Computed values

Formula, Space group, Case, Method, Remark, Result
additional indium atom in the amorphous Ta75Si25 matrix, -, "seeded in the largest open-volume sites and relaxed, site-averaged", PBEsol on r²SCAN geometries, not checked against measurements; a learned potential made the glass, solution energy referenced to bulk In 2.46 eV
TiSi2 (titanium disilicide), "Cmcm, #63", "Sn incorporated on the Si sublattice, energetically preferred site among the inequivalent ones", PBEsol on r²SCAN geometries, not checked against measurements, solution energy of Sn relative to bulk Sn and bulk Si 1.45 eV
Nb, Im-3m, Mn on Nb's site, RPBE on r²SCAN geometries, not checked against measurements, solution energy of Mn relative to bulk Mn 0.22 eV
RhSi (rhodium silicide), "Pnma, #62", "Ru incorporated on the Si sublattice, chemical potentials bounded by the elemental phases or spontaneous vacancy formation, competing compounds not considered", PBEsol on r²SCAN geometries, not checked against measurements, "solution energy of Ru under Rh-rich conditions, relative to bulk Ru 2.42 eV; solution energy of Ru under Si-rich conditions, relative to bulk Ru 4.19 eV"
Nb4N3, I4/mmm, "interstitial B, most stable site, B next to 6 Nb, B taken from α-rhombohedral B", r²SCAN+rVV10 on rescaled r²SCAN geometries, not checked against measurements, heat of solution without zero-point correction -0.75 eV
Os (osmium), "P63/mmc, #194", substitutional Li, optB86b-vdW on r²SCAN geometries, not checked against measurements, solution energy of Li relative to bulk Li 1.28 eV
NbC (niobium carbide), "Fm-3m, #225", Sn incorporated on the C sublattice, RPBE on r²SCAN geometries, not checked against measurements; the ideal crystal is unstable in this method, "defect formation energy of dissolved Sn, carbon chemical potential from diamond, Sn from its bulk 7.10 eV"
Ta4N5, I4/m, Rh on Ta's site, PBEsol on r²SCAN geometries, not checked against measurements, solution energy of Rh relative to bulk Rh and bulk Ta 4.96 eV